Computed values

| formula | symmetry | system | theory | remark | result |
|---|---|---|---|---|---|
| the gas-phase reaction As(OiPr)3 + H2O → As(OH)(OiPr)2 + iPrOH | - | - | transition-state theory on ωB97M(2)//PBE0-D3(BJ) | not checked against measurements; the barrier from the reactants' complex may be much higher | log10 of the rate per molecule in s⁻¹ under 100 Pa of the co-reactant (200 °C) -9.7; log10 of the rate per molecule in s⁻¹ under 100 Pa of the co-reactant (300 °C) -7.7; log10 of the rate per molecule in s⁻¹ under 100 Pa of the co-reactant (400 °C) -6.3 |
| single gas-phase pair of neutral N and Co atoms | - | ΔE = E_pair − ΣE_atom, lowest electronic state identified | scalar-relativistic CCSD(T) | not checked against measurements | interaction energy (0.125 Å apart) 9227.7 eV; interaction energy (0.15 Å apart) 6692.2 eV; interaction energy (0.2 Å apart) 3802.3 eV; interaction energy (0.25 Å apart) 2340.0 eV; interaction energy (0.3 Å apart) 1541.6 eV; interaction energy (0.35 Å apart) 1070.8 eV |
| rutile SnO2 | P42/mnm | Ca on Sn's site, charge -2, atom: O with 2 Sn at 1.97 to 1.99 Å and 1 Ca at 2.25 Å, 2.2 Å from the defect | r²SCAN ΔSCF | such values missed their lab check | core-level O 1s binding-energy shift (relative to the perfect crystal) -1.62 eV; initial-state part of the O 1s shift (relative to the perfect crystal) -1.79 eV; final-state (screening) part of the O 1s shift (relative to the perfect crystal) 0.17 eV |
| amorphous HfO2 surface bearing 6.7 OH groups per nm² | - | reaction [C2H5O]* + HfCl4 → Cl* + [C2H5O]HfCl3 at a full inhibitor layer of ethanol (bound by EtOH + OH* → C2H5O* + H2O; 5.9 per nm²), less one molecule per cell,, surface cell area 1.19 nm², p = 10 Pa | transition-state theory on r²SCAN+rVV10 | not checked against measurements; in the adsorbed product the ligand only bridges to the surface; one patch of a glass that a learned potential made; the separated products may be too high; with estimated vibrations | Arrhenius activation energy of desorption of the gaseous product (250 °C) 1.25 eV; log10 of the prefactor of desorption of the gaseous product in s⁻¹ (250 °C) 20.0; log10 of the rate constant of desorption of the gaseous product in s⁻¹ (250 °C) 7.9 |
| amorphous Ga2O3 | - | Ga atom (neighbours O at 1.87, 1.88, 2.09 and 2.10 Å; H at 1.62 Å; nearest metal Ga at 3.03 Å; 1.62 Å from the defect) at an O vacancy holding two H (charge 0; as two H on metals; the missing O was bonded to 3 Ga; nearest metals Ga at 1.8 Å, Ga at 1.8 Å, Ga at 2.5 Å, Ga at 3.1 Å and Ga at 3.5 Å) | HSE06 ΔSCF on r²SCAN geometries | not checked against measurements; a learned potential made the glass | core-level Ga 2p binding-energy shift (relative to its element's mean in the defect-free film) 0.61 eV |
| HCN on the mixed aluminum/cobalt-terminated CoAl (110) surface | - | - | detailed balance with unit sticking on RPBE//rev-vdW-DF2 | the same calculation in rev-vdW-DF2 missed its lab check on binding energies | log10 of the desorption rate constant in s⁻¹ (200 °C) 1.9; log10 of the desorption rate constant in s⁻¹ (300 °C) 4.6; log10 of the desorption rate constant in s⁻¹ (400 °C) 6.4 |
| amorphous Ga-Zn oxide (Ga:Zn = 1:5) | - | Ga atom (neighbours O at 1.84, 1.85 and 1.87 Å; nearest metal Zn at 2.67 Å; 2.77 Å from the defect) with the most spin in its sphere at an O vacancy holding one H (charge 0; as H on metal; the missing O was bonded to 1 Ga and 2 Zn; nearest metals Zn at 1.8 Å, Zn at 2.1 Å, Zn at 2.7 Å, Zn at 2.8 Å and Ga at 2.8 Å) | HSE06 on r²SCAN geometries | a learned potential made the glass; the structure isn't a minimum in HSE06; this form is never the stable one in HSE06 | net s spin on the atom (in its PAW sphere) 0.059 electrons; net p spin on the atom (in its PAW sphere) 0.073 electrons; net d spin on the atom (in its PAW sphere) 0.024 electrons |
| dissociative electron attachment to gas-phase CBr2I yielding CBrI⁻ + Br | - | - | CCSD(T)//ωB97X-D3(BJ) | not checked against measurements | thermochemical threshold energy at 0 K 0.23 eV |
| initially clean amorphous InGaZnO4 after adsorption of 6.0 HBr/nm² | - | simulation cell with a 1.16 nm² cross-section parallel to the surface | HSE06//r²SCAN+rVV10 | a rebuilt layer, which a real surface needn't reach; one patch of a glass that a learned potential made | shift of the vacuum level from the unmodified surface (against the potential deep in the slab) 0.71 eV |
| the aqueous reaction SiH3F + H2O → SiH2F(OH) + H2 | - | undissociated molecules at 1 mol/L in pure water, no explicit solvent | DLPNO-CCSD(T)/CBS//B3LYP-D4 plus ωB97M-V/SMD solvation | checked against only a few measurements | Gibbs energy of reaction at 25 °C -84.7 kJ/mol |
| indium(III) nitride | - | cerium atom occupying an indium lattice site | HSE06 | - | distance from the Ce atom to its nearest neighbour, N (charge +1) 2.20 Å; displacement of the Ce atom from the lattice site (charge +1) 0.06 Å |
| sapphire (aluminum oxide) | - | carbon atom occupying an aluminum lattice site, charge +3, spin 1, about C1 symmetry, nucleus: O with 3 Al at 1.79 to 1.86 Å, 2.67 Å from the atom with the most spin | r²SCAN on HSE06 geometries | - | quadrupole coupling eQVzz/h of ¹⁷O 3.09 MHz; net spin on the atom (in its Voronoi cell) 0.085 electrons |
| gas-phase dissociative ionization e⁻ + NbO(OMe) → NbO + OCH3⁺ (rearranged) + 2 e⁻ | - | - | CCSD(T)//ωB97X-D3(BJ) | not checked against measurements; some of this molecule's thresholds have a large triples correction | thermochemical threshold energy at 0 K 11.38 eV |
| orthorhombic titanium disilicide | No. 63 | V_Si–F complex, most favorable of the nonequivalent Si sites, F surrounded by 3 Ti and 3 Si, counting the cost of creating the vacancy, chemical potentials of F from gaseous F2 and of Si from its elemental phase | r²SCAN | not checked against measurements | solution energy (without zero-point energy) -1.34 eV; solution energy (with zero-point energy) -1.31 eV |
| threefold-coordinated (sp²) amorphous BN | - | one NH3 molecule | transition-state theory on PBE0-D3(BJ) on r²SCAN+rVV10 geometries | not checked against measurements; the glass is a bond-switching model; for the intact gas, which may also react with the glass; uncertain by an order of magnitude or more; a real film may be far more permeable; in some cells a lower path may be missing, or the barrier is only a lower bound for its path, or one of the path's saddles is unconfirmed, so the barrier may be too low | log10 of the permeability in mol/(m s Pa) (dilute gas, 200 °C, median over 5 cells) -42.3; log10 of the permeability in mol/(m s Pa) (dilute gas, 400 °C, median over 5 cells) -34.5 |
| gaseous RuF3(NH2)⁺ | - | doublet, cation of: amidotrifluororuthenium | ωB97X-D3(BJ) | - | largest F-Ru-N angle 109 degrees |
| atomic H adsorbed on Mo(110) precovered with 8.0 N per nm² | - | 1.12 nm² cell | optB88-vdW//rev-vdW-DF2 | the same calculation in rev-vdW-DF2 missed its lab check on clean surfaces | formation energy (against H2(g)) -0.26 eV; change in adsorption energy from the clean surface (positive if weaker) 0.41 eV |
| gaseous Ti(C5Me5)H3 | - | - | PBE0-D3(BJ) | - | shortest Ti-C distance (centre to ligand) 2.314 Å; longest Ti-C distance (centre to ligand) 2.325 Å; Ti-H distance (centre to ligand) 1.717 Å; intrinsic atomic orbital charge on the central Ti 1.12 e; Bader charge on the central Ti 1.82 e |
| Ni_Pt defect in a free-standing 1T-PtS2 monolayer | - | - | dielectric-dependent range-separated hybrid r²SCAN | such values missed their lab check | transition level above valence band (0/-1) 2.19 eV; transition level below conduction band (0/-1) 0.97 eV; transition level relative to the vacuum level (0/-1) -5.07 eV |
| the gas-phase ion-pair formation e⁻ + MoCpMe → MoCp⁺ + CH3⁻ + e⁻ | - | - | PBE0-D3(BJ)//ωB97X-D3(BJ) | not checked against measurements | thermochemical threshold energy at 0 K 8.85 eV |
| bare rutile TiO2(110) | - | ordered monolayer of the thiol C8H18S (R-SH → RS* + H*, R = octyl, H* on a surface anion) | optB88-vdW on rev-vdW-DF2 geometries | this kind of calculation missed its lab check; sensitive to the slab's thickness; at one density or more, not every molecule is bonded to the surface; at one density or more, protons moved, so the layer isn't quite the equation's product | packing density with the lowest energy per molecule (out of 2.61, 3.49 and 5.23) 3.49 molecules/nm² |
| cubic ruthenium aluminide | No. 221 | (320) slab, miscut from (110), not reconstructed, energetically preferred edge in PBEsol at the middle of the chemical potential range, most undercoordinated atom aluminum with 8 neighbors, 0.5 Al atoms per period above the bulk-plus-terrace count | LDA on rescaled PBEsol geometries | not checked against measurements | work function 4.71 eV |
| the aqueous cleavage of the Si-Si bond of SiH2(OH)-Si(SiH3)3 (a cluster model of silicon) by OH⁻ | - | 3 further explicit waters, etchant at 1 mol/L, associative path | PBE0-D3(BJ)/SMD//B3LYP-D4 | this method missed its lab check; the change with temperature is unreliable | log10 of the Eyring rate per bond in s⁻¹ (80 °C, 1 mol/L of etchant) 3.1 |
| monoclinic Zr7As4 | No. 12 | r2SCAN-optimized geometry with lattice parameters b < c < a | r²SCAN + spin-orbit coupling + Boltzmann transport with a constant mean free path | the same calculation in r2SCAN missed its lab check; so anisotropic that a polycrystal's value can lie far from the mean | apparent carrier density from the size of the mean Hall coefficient at 295 K 3.33 ×10²² cm⁻³; Hall mobility at 295 K per nm of mean free path 0.647 cm²/(V s) |
| Au adatom at the S surface of suspended single-layer Janus 2H-WSSe | - | - | r²SCAN+rVV10 + spin-orbit coupling | such values missed their lab check | transition level above valence band (+1/0) 0.14 eV; transition level below conduction band (+1/0) 1.44 eV; transition level relative to the vacuum level (+1/0) -5.29 eV; transition level above valence band (0/-1) 1.67 eV; transition level below conduction band (0/-1) -0.09 eV; transition level relative to the vacuum level (0/-1) -3.75 eV |
| aqueous Si-C bond breaking with water as the reactant (Si(CH2SiH3)2(OH)-CH2SiH3 cluster for SiC or SiCO) | - | adduct-free direct route in pure H₂O, 3 explicit waters in addition to the reactants | ωB97M-V/C-PCM//B3LYP-D4 | this method missed its lab check | Gibbs energy barrier at 25 °C (largest rise from the reactants or any minimum reached first) 187.0 kJ/mol; log10 of the Eyring rate per bond in s⁻¹ (25 °C, in pure water) -20.0 |
| single gas-phase pair of neutral P and Tl atoms | - | lowest-lying state found, classical elastic scattering, repulsive part of the interaction, vs. relative kinetic energy | scalar-relativistic MP2 | not checked against measurements | momentum-transfer cross section (at 100 eV) 4.21 Å²; momentum-transfer cross section (at 300 eV) 2.63 Å²; momentum-transfer cross section (at 1000 eV) 1.42 Å² |
| zinc-blende silicon carbide | - | germanium atom occupying a carbon lattice site, q = +2, spin state 2S = 2 | r²SCAN + T-matrix | not checked against measurements; the defect's scattering is probably a little low; a weak resonance can come from the cell's size; leaves out scattering by the defect's spin or reorientation; rough, as its electronic state depends on the k-points | resonant phonon-scattering frequency 4.6 THz |
| a single Cl adatom on Al(111) | - | - | r²SCAN+rVV10 | - | distance to the nearest Al atom (at its lowest site) 2.19 Å; height above the clean surface's outermost atom (at its lowest site) 2.53 Å; magnitude of its Hirshfeld spin moment (at its lowest site) 0.00 μB |
| bare Ru(0001) surface | - | 1-octanethiol adsorbed, cell footprint 1.57 nm² | r²SCAN+rVV10 | crowded by its periodic images | change in the cell's dipole moment on adsorption (positive if its positive end points outward) 1.01 e Å; change in work function on adsorption -1.17 eV; zero-point correction to the adsorption energy -0.08 eV; harmonic entropy of adsorption (250 °C, 1 bar) -233 J/(mol K) |
| dissociative electron capture by gaseous CoF2Cl to give CoFCl + F⁻ | - | - | CCSD(T)//ωB97X-D3(BJ) | not checked against measurements | thermochemical threshold energy at 0 K -0.25 eV |
| gas-phase ion-pair formation e⁻ + SiCl2(SMe2) → SiCl(SMe2)⁺ + Cl⁻ + e⁻ | - | - | ωB97M-V//ωB97X-D3(BJ) | not checked against measurements | thermochemical threshold energy at 0 K 6.85 eV |